DFT results

At the r2SCAN+rVV10 with HSE06 band edges level, a tetragonal BaTiO3(110)/B(11-20) stack shows a valence offset (film less substrate) of -3.92 eV and a conduction offset (film less substrate) of -2.69 eV.

At the r²SCAN level, a (110)-oriented Ga2SrSi2O8 surface (Pnma, no. 62) (remark: perhaps lowered by a distortion) shows a surface energy of 0.9 J/m².

According to r2SCAN+rVV10, the Rh(001)–NbN(001) interface has a work of separation of 3.77 J/m², a work of adhesion (at most twice the metal's surface energy) of 3.77 J/m², a contact angle of 76.9 degrees and a spacing of 2.00 Å.

At the r2SCAN+rVV10 level, F-43m GaAs(110) on P21/m In6S7(100) shows a work of separation of 0.827 J/m², a shortest distance across of 2.28 Å and an interface dipole of -0.351 eV.

At the r2SCAN+rVV10 with HSE06 band edges level, Fm-3m K2S(110) on I-4 Cu2ZnSnS4(100) shows a valence offset (film less substrate) of -0.265 eV and a conduction offset (film less substrate) of 1.76 eV.

At the r2SCAN+rVV10 with HSE06 band edges level, Pd(100)/Ga4GeO8(20-1) (remark: this method failed a lab check: a barrier's change between two metals on one substrate) shows an electron barrier of -0.106 eV and a hole barrier of 4.35 eV.

At the r²SCAN level, the Lu/AlAs(110) interface shows an interface energy of -1.61 J/m².

At the r2SCAN+rVV10 with HSE06 band edges level, a Xe(110)/MgMoN2(10-12) stack shows a valence offset (film less substrate) of -3.78 eV and a conduction offset (film less substrate) of 1.91 eV.

According to r2SCAN+rVV10, Nd(0001) grown on CaZnF4(101), lattice match 2 has a shortest distance across of 2.32 Å and an interface dipole of 0.180 eV.

At the r2SCAN+rVV10 with HSE06 band edges level, Al(111)/MgI2(0001) (remark: this method failed a lab check: a barrier's change between two metals on one substrate) shows an electron barrier of 1.26 eV and a hole barrier of 2.88 eV.

At the r2SCAN+rVV10 with HSE06 band edges level, a Gd2O3(110)/CaPtO3(110) stack (remark: 4f levels left out) shows a valence offset (film less substrate) of -1.14 eV and a conduction offset (film less substrate) of 1.15 eV.

According to r2SCAN+rVV10, MgPdF6(0001) grown on SrGeTeO6(0001) has a work of separation of 1.66 J/m², a shortest distance across of 2.17 Å and an interface dipole of 5.60 eV.

According to r2SCAN+rVV10 with HSE06 band edges, the WSeTe/BiI3 vdW heterojunction (remark: unreliable, as it has next to no gap) has an electron barrier from the lower sheet into the upper of 1.46 eV.

At the r2SCAN+rVV10 level, Pt(100) grown on Bi2OS2(001) (remark: this method failed a lab check: work of separation) shows a work of separation of 2.19 J/m².

According to r2SCAN+rVV10 with HSE06 band edges, a BaTe2(112)/Si(111) stack has a valence offset (film less substrate) of -0.324 eV and a conduction offset (film less substrate) of -0.360 eV.

At the r2SCAN+rVV10 level, AlN(11-20) grown on Ga2AsP(100) [zincblende (110)] shows a work of separation of 1.16 J/m², a shortest distance across of 1.85 Å and an interface dipole of -0.620 eV.